hybrid DFT (HSE06) predicts that Ru2CuZn (P4mm, no. 99) has a B0 of 193 GPa.
DFT (PBEsol) predicts that Al2InGa2As5 (Cm, no. 8) has a B0 of 67 GPa.
MACE-MPA-0 (machine-learned potential) gives CdHg2MnS4 (Cm, no. 8) (remark: not the ground state) a B0 of 48 GPa.
DFT (r2SCAN) predicts that Sc3Zr3Ru3CuPt2 (Imm2, no. 44) has a B0 of 161 GPa.
DFT (r2SCAN) predicts that Co5Al4Sn (P4/mmm, no. 123) has a B0 of 190 GPa.
DFT (PBEsol) predicts that Zn4SeS3Br4 (P1, no. 1) has a B0 of 18 GPa.
DFT (PBEsol) gives SrS3 (strontium trisulfide) (P-421m, no. 113) a B0 of 46 GPa.
DFT (r2SCAN) gives La2Cu4ZnHg3 (C222, no. 21) a B0 of 81 GPa.
DFT (r2SCAN) predicts that SnPbGeTe3 (Cc, no. 9) has a B0 of 29 GPa.
DFT (PBEsol) predicts that Zr6PtZn (Pm-3) has a B0 of 122 GPa.
MACE-MPA-0 (machine-learned potential) predicts that CaBi2HfO6 (R3, no. 146) has a B0 of 84 GPa.
MACE-MPA-0 (machine-learned potential) gives Sr3ZnO (Pm-3m) a B0 of 31 GPa.